First-principles data

Calculations on rhombohedral Ag1 Br6 K2 P1 in R3̄ with r2SCAN+rVV10, averaged at 300 K yield an average effective mass of holes of 0.40 m_e.

With r2SCAN, averaged at 300 K, we obtain for CdZnGe2O6 in Pbca an average effective mass of holes of 3.99 m_e.

With r2SCAN, averaged at 300 K, we obtain for rhombohedral Cr1 Na1 Se2 in R3̄m an average effective mass of holes of 2.10 m_e.

Calculations on tetragonal Ga1 Ni2 Sb1 Zr2 in P4̄m2 with r2SCAN+rVV10, averaged at 300 K yield an average effective mass of holes of 0.32 m_e.

Calculations on rhombohedral Cs1 Hg1 I6 Sc1 in R3 with r2SCAN+rVV10, averaged at 300 K yield an average effective mass of holes of 2.14 m_e.

Calculations on cubic Li2 O1 in Fm3̄m with r2SCAN, averaged at 300 K yield an average effective mass of holes of 2.18 m_e.

With r2SCAN+rVV10, averaged at 300 K, we obtain for orthorhombic Br1 In1 O1 in Pmmn an average effective mass of holes of 1.183 m_e.

With r2SCAN, averaged at 300 K, we obtain for cubic O3 Pb2 Sr1 in P2₁3 an average effective mass of holes of 0.32 m_e.

With r2SCAN, averaged at 300 K, we obtain for monoclinic ordered Sn₀.₅Si₀.₅O₂ in P2/c an average effective mass of holes of 4.59 m_e.

Calculations on tetragonal Ga1 I5 Pb1 in I4̄ with r2SCAN+rVV10, averaged at 300 K yield an average effective mass of holes of 0.34 m_e.

Calculations on trigonal H1 I1 Si2 in P3m1 with r2SCAN+rVV10, averaged at 300 K yield an average effective mass of holes of 1.00 m_e.

Calculations on trigonal O6 Te1 Y2 in P321 with a calculation of effective masses (r2SCAN on HSE06's structure, without spin-orbit coupling) yield an average effective mass of holes of 7.44 m_e, an electron effective mass for density of states calculations of 0.79 m_e, a minimum directional electron effective mass of 0.75 m_e, an effective electron mass mn* in the direction of largest mass of 1.01 m_e, an energy of the next band above the CBM at the same k-point, relative to the CBM of 0.17 eV and a hole density-of-states effective mass of 7.77 m_e.

With r2SCAN, averaged at 300 K, we obtain for tetragonal Br1 K1 Pb2 Se2 in I4/mmm an average effective mass of holes of 0.24 m_e.

Calculations on cubic Ba2 Mg1 O6 Te1 in Fm3̄m with a calculation of effective masses (r2SCAN on HSE06's structure, without spin-orbit coupling) yield an average effective mass of holes of 2.13 m_e, an electron effective mass for density of states calculations of 0.38 m_e, a minimum directional electron effective mass of 0.38 m_e, an effective electron mass mn* in the direction of largest mass of 0.38 m_e, an energy of the next band above the CBM at the same k-point, relative to the CBM of 2.64 eV and a hole density-of-states effective mass of 7.03 m_e.

With a calculation of effective masses (r2SCAN on HSE06's structure, without spin-orbit coupling), we obtain for monoclinic Ga2 Mg3 O6 in C2/m an average effective mass of holes of 1.91 m_e, an electron effective mass for density of states calculations of 0.33 m_e, a minimum directional electron effective mass of 0.32 m_e, an effective electron mass mn* in the direction of largest mass of 0.35 m_e, an energy of the next band above the CBM at the same k-point, relative to the CBM of 3.68 eV and a hole density-of-states effective mass of 4.63 m_e.

Calculations on triclinic I1 Nb1 Te4 in P1̄ with r2SCAN+D4, averaged at 300 K yield an average effective mass of holes of 0.90 m_e.

Calculations on orthorhombic Ba1 In2 Te4 in Cccm with r2SCAN+rVV10, averaged at 300 K yield an average effective mass of holes of 0.84 m_e.

With r2SCAN, averaged at 300 K, we obtain for tetragonal Ga4 Ge1 S4 in I4̄ an average effective mass of holes of 1.37 m_e.

With r2SCAN+rVV10, averaged at 300 K, we obtain for RbScZnPo3 in Cmcm an average effective mass of holes of 0.27 m_e.

Calculations on orthorhombic Br2 Hf1 S1 in Immm with r2SCAN+rVV10, averaged at 300 K yield an average effective mass of holes of 0.56 m_e.

With r2SCAN+rVV10, averaged at 300 K, we obtain for Sr2GaNbO6 in I4/m an average effective mass of holes of 1.85 m_e.

With a calculation of effective masses (r2SCAN on HSE06's structure, without spin-orbit coupling), we obtain for orthorhombic Au1 Ca3 Na2 Sb3 in Amm2 an average effective mass of holes of 0.32 m_e, an electron effective mass for density of states calculations of 0.21 m_e, a minimum directional electron effective mass of 0.17 m_e, an effective electron mass mn* in the direction of largest mass of 0.46 m_e, an energy of the next band above the CBM at the same k-point, relative to the CBM of 0.36 eV and a hole density-of-states effective mass of 0.50 m_e.

With r2SCAN, averaged at 300 K, we obtain for PbHgBr3 in C2/m an average effective mass of holes of 2.04 m_e.

With r2SCAN+rVV10, averaged at 300 K, we obtain for TlZnS2 in P-3m1 an average effective mass of holes of 0.58 m_e.